DFT results

Q: What does HSE06 on r2SCAN geometries give for a Ga atom (bonded to 4 O at 1.79 to 1.90 Å) in amorphous InGaZnO4 generated with a cooling rate of 3 K/ps (defect-free, quenched sample 3) (remark: such values missed their lab check; a learned potential made the glass)?
A: The nuclear quadrupole coupling constant C_Q of ⁷¹Ga is 13.8 MHz.

Q: What does HSE06 on r2SCAN geometries give for a Ga atom (with a share of the trapped electrons; neighbours O at 1.90 and 1.95 Å; H at 1.68 Å; nearest metal Ga at 2.47 Å; 1.2 Å from the defect) at an O vacancy holding one H (charge -1; as H on metal; the missing O was bonded to 4 Ga; nearest metals Ga at 1.2 Å, Ga at 1.5 Å, Ga at 3.2 Å, Ga at 3.4 Å and Ga at 3.4 Å) in glassy Ga2O3 (remark: such values missed their lab check; a learned potential made the glass; metals trap two of the electrons, and in HSE06 such forms are almost never as stable as charge +1)?
A: The nuclear quadrupole coupling constant C_Q of ⁷¹Ga is -26.9 MHz and the asymmetry parameter η of the electric field gradient tensor is 0.75.

Q: What does HSE06 on r2SCAN geometries give for a Ga atom (bonded to 5 O at 1.85 to 2.07 Å) in amorphous 1:3:2 indium-gallium-zinc oxide (defect-free, quenched sample 1) (remark: such values missed their lab check; a learned potential made the glass)?
A: The nuclear quadrupole coupling constant C_Q of ⁷¹Ga is 12.4 MHz.

Task: estimate the r²SCAN result for a Ga atom (bonded to 4 O at 1.83 to 1.91 Å) (the higher in coupling of 2 such) in amorphous oxide of Ga and Zn in the atomic ratio 2:1 (defect-free, quenched sample 2) (remark: such values missed their lab check; a learned potential made the glass).
Answer: nuclear quadrupole coupling constant C_Q of ⁷¹Ga -14.4 MHz and asymmetry parameter η of the electric field gradient tensor 0.63